Simulation summary

MS1 predicts that Mo4Cr5 in I4/mmm has a DOS near EF (about ±0.2 eV) of 0.600 states/eV per atom.
r²SCAN+SOC predicts that the (11-20) surface of Ba2Ga3Si in P-6m2 (8.6 Å film) has a DOS near EF (about ±0.2 eV) of 0.529 states/eV per atom.
r2SCAN predicts that Nb3Al8(100) in C2/m (4.6 Å thick) has a DOS near EF (about ±0.2 eV) of 0.423 states/eV per atom.
r2SCAN gives a (100) film of LaCoNiAs2 (about 8 Å thick) a DOS near EF (about ±0.2 eV) of 0.493 states/eV per atom, a spin polarization near the Fermi level of 15.72 % and a maximum local spin moment of 1.260 μB.
r²SCAN+rVV10 predicts that Heusler MnRh2Al has a DOS near EF (about ±0.2 eV) of 0.586 states/eV per atom, an average band velocity magnitude at EF of 3.037 10⁵ m/s, a spin polarization near the Fermi level of 63.53 % and a maximum local spin moment of 3.806 μB.
PBEsol gives a (101)-oriented film of LaSc5Zn4 (thickness ≈ 10 Å, indices referred to the ordered cell, Mg substituted for the outermost Sc) a DOS near EF (about ±0.2 eV) of 1.083 states/eV per atom.
HISS gives FrPbSb in C2/m a DOS near EF (about ±0.2 eV) of 0.092 states/eV per atom.
r2SCAN predicts that Li2CdSb(110) in Fm-3m (9.5 Å thick) has a DOS near EF (about ±0.2 eV) of 0.346 states/eV per atom.
r²SCAN+SOC gives YSc2Pd3(101) in P4/mmm (9.4 Å thick) a DOS near EF (about ±0.2 eV) of 0.625 states/eV per atom.
r²SCAN+D3(BJ)+SOC predicts that Hf2N in Pnnm has a DOS near EF (about ±0.2 eV) of 0.390 states/eV per atom.
r²SCAN+rVV10 gives a 2D form of 2H-NbTe2 in P63/mmc (layer count 2) a DOS near EF (about ±0.2 eV) of 0.944 states/eV per atom.
GAM predicts that a (001)-oriented film of ZrAgAl (thickness ≈ 11 Å, indices referred to the ordered cell, Au substituted for the outermost Ag) has a DOS near EF (about ±0.2 eV) of 0.606 states/eV per atom.
r²SCAN+SOC predicts that Cu8Ge(100) in I4/mmm (3.8 Å thick) (remark: doubtful) has a DOS near EF (about ±0.2 eV) of 0.353 states/eV per atom.
r2SCAN gives In3Se2S2(110) in C2/m (7.4 Å thick) a DOS near EF (about ±0.2 eV) of 0.398 states/eV per atom.
LDA predicts that Co3PtPd(11-20) in R3m (7.9 Å thick) has a DOS near EF (about ±0.2 eV) of 1.154 states/eV per atom, a spin polarization near the Fermi level of -67.17 % and a maximum local spin moment of 2.030 μB.
PBEsol gives a (10-10)-oriented film of Nb6CN2 (thickness ≈ 9 Å, indices referred to the ordered cell, Ti substituted for the outermost Nb) a DOS near EF (about ±0.2 eV) of 0.506 states/eV per atom.
PBEsol gives Sc3Ru3Ge2Si in P-62m a DOS near EF (about ±0.2 eV) of 0.302 states/eV per atom, a GH of 97.18 GPa, a Young's modulus E in the Hill approximation of 243.7 GPa, a c11 of 306.7 GPa, a c12 of 111.4 GPa and a c13 of 113.0 GPa.
rVV10 gives a 2D form of Zr3VSe8 in R-3m (layer count 1) a DOS near EF (about ±0.2 eV) of 0.458 states/eV per atom, a spin polarization near the Fermi level of 85.19 % and a maximum local spin moment of 1.277 μB.
r2SCAN gives LaGa6(101) in P4/nbm (9.4 Å thick) a DOS near EF (about ±0.2 eV) of 0.337 states/eV per atom.
r2SCAN predicts that Ti3V2N4(001) in C2/m (18.6 Å thick) has a DOS near EF (about ±0.2 eV) of 0.503 states/eV per atom.
r2SCAN gives Mg3PtAu2(110) in P4/mmm (6.7 Å thick) a DOS near EF (about ±0.2 eV) of 0.308 states/eV per atom.
HSE06 predicts that the (100) surface of Y3PSb2 in I4/mmm (8.4 Å film) has a DOS near EF (about ±0.2 eV) of 0.132 states/eV per atom.
HSE06 gives the (010) surface of Y6PSe3S2 in C2/m (5.9 Å film) (remark: doubtful) a DOS near EF (about ±0.2 eV) of 0.395 states/eV per atom.
HSE06 predicts that Sc5Bi(010) in Cmmm (20.9 Å thick) has a DOS near EF (about ±0.2 eV) of 1.323 states/eV per atom.